DFT results

hybrid DFT (HSE06) gives an N atom (bonded to 3 Si at 1.75 to 1.76 Å; 4.8 Å from the defect's centre; 5.0 Å into the amorphous Si3N4 from the other interface) at an N vacancy (charge -3; 6.2 Å into the amorphous Si3N4 from the interface) in a stack of SiO2 on Si3N4 (remark: one small model of the interface; not converged with the cell's size) a N IAO charge (ground state) of -1.11 e. hybrid DFT (HSE06) predicts that an added N atom (bonded to 1 N at 1.40 Å and 3 Al at 1.99 to 2.14 Å; 1.7 Å into the amorphous Al2O3 from the interface) at an O vacancy with 2 N in place of 2 O beside it (charge +3; spin moment 1 μB; 0.8 Å into the amorphous Al2O3 from the interface) in a stack of amorphous Al2O3 on amorphous InGaZn4O7 (remark: one small model of the interface; includes a wider rearrangement of the stack; atoms move off their sites) has a N IAO charge (ground state) of -0.49 e. hybrid DFT (HSE06) gives an N atom (bonded to 3 Si at 1.75 to 1.78 Å; 2.4 Å from the defect's centre; 1.7 Å into the amorphous Si3N4 from the interface) at an N vacancy (charge +1; 1.6 Å into the amorphous Si3N4 from the interface) in a stack of Si3N4-covered Si(001) (remark: one small model of the interface) a N IAO charge (ground state) of -1.08 e. hybrid DFT (HSE06) gives an N atom (bonded to 1 H at 1.03 Å and 2 Si at 1.72 to 1.75 Å; 2.5 Å from the defect's centre; 2.6 Å into the amorphous Si3N4 from the interface at the metal face (0001) of Al0.25Ga0.75N) at an N dangling bond (backed by two Si and one Ga) (charge 0; spin moment 1 μB; 1.1 Å into the amorphous Si3N4 from the interface at the metal face (0001) of Al0.25Ga0.75N) in a stack of Al0.25Ga0.75N capped with Si3N4 on its polar surfaces (remark: one small model of the interface) a N IAO charge (ground state) of -0.94 e. hybrid DFT (HSE06) predicts that an N atom (bonded to 1 H at 1.01 Å and 3 Ga at 1.95 to 1.96 Å; bonded to the added H; 6.4 Å into the GaN from the interface at the N face (000-1) of GaN) at interstitial H (charge +1; 5.4 Å into the GaN from the interface at the N face (000-1) of GaN) in a stack of Al2SiO5 on GaN(0001) (remark: one small model of the interface) has a N IAO charge (ground state) of -0.79 e. hybrid DFT (HSE06) gives an N atom (bonded to 1 Al at 1.88 Å and 2 Ga at 1.92 to 1.93 Å; 0.0 Å from the defect's centre; 1.1 Å into the Al0.25Ga0.75N from the interface at the N face (000-1) of Al0.25Ga0.75N) at an N dangling bond (backed by two Ga and one Al) (charge 0; spin moment 1 μB; 1.1 Å into the Al0.25Ga0.75N from the interface at the N face (000-1) of Al0.25Ga0.75N) in a stack of Al0.25Ga0.75N capped with SiO2 on its polar surfaces (remark: one small model of the interface) a N IAO charge (ground state) of -0.62 e. hybrid DFT (HSE06) predicts that an added N atom (bonded to 1 H at 1.03 Å, 1 Ga at 1.92 Å, 1 Zn at 2.02 Å and 2 Al at 2.08 to 2.20 Å; 0.3 Å into the amorphous InGaZnO4 from the interface) at N on O's site with added H (charge 0; 0.7 Å into the amorphous InGaZnO4 from the interface) in a stack of amorphous Al2O3 on amorphous InGaZnO4 (remark: one small model of the interface; includes a wider rearrangement of the stack) has a N IAO charge (ground state) of -1.08 e.